Computed values

* Hf3SSeTe4 (space group P3m1), at 4 GPa: r2SCAN+D3(BJ) density of states within about 0.2 eV of the Fermi level 0.192 states/eV per atom
* FGeSr (space group R-3m, #166): PET-MAD-S 1.6 (machine-learned potential) formation energy -2.4 eV/atom